Simulation summary

PBE0 gives tetragonal ordered AlAs0.5P0.5 (P-4m2) a computed minimum direct energy gap of 2.878 eV.